Simulation summary

a single Ag adatom on α-cristobalite SiO2(101) with 4.9 single silanols per nm², unreacted with the surface; r²SCAN+rVV10 (remark: this method missed its lab check); atomic binding energy to the surface, referenced to the atom in vacuum (positive if bound): 0.41 eV
isolated slab with 8 metal-atom layers built from bulk P42/nmc ZrO₂ in the (112) orientation, orientation given for a 3.6 × 3.6 × 5.2 Å bulk cell, top and bottom each with 1 × (O exchanged for 2 Cl) per 37 Å²; r²SCAN+rVV10 (remark: not checked against measurements; it may have no barrier to the lower form; only metastable); longitudinal surface stress along the 5.08 Å edge of the surface cell (negative if compressive): -1.68 N/m; surface stress perpendicular to the 5.08 Å cell edge (tensile positive): 2.05 N/m; absolute value of the shear surface stress τxy with x parallel to the 5.08 Å lattice vector: 0.45 N/m
isolated Ru adatom on Co(0001) with 25% Ag in the top layer; r²SCAN+rVV10 (remark: not checked against measurements; the added element's arrangement is assumed); lowest-barrier direction's hop activation energy: 1.015 eV; exchange diffusion barrier with a surface atom: 1.380 eV
amorphous In-Zn-O with In:Zn = 5:1, O atom (bonded to 3 In and 1 Zn; 3.16 Å from the defect) at interstitial H (charge -1; as H on metal; nearest metals In at 1.9 Å, In at 2.3 Å, Zn at 2.6 Å, Zn at 2.9 Å and In at 3.2 Å); r²SCAN (remark: such values missed their lab check; a learned potential made the glass; usually not the lowest form at this charge); ¹⁷O quadrupole coupling C_Q (eQV_zz/h): 1.46 MHz; EFG tensor asymmetry: 0.85